Calculated properties

Task: estimate the r2SCAN result for LiLa(CO3)2 (C2/c, No. 15).
Answer: nearest neighbours (C–O) 1.27 Å, nearest neighbours (Li–O) 1.87 Å and nearest neighbours (La–O) 2.52 Å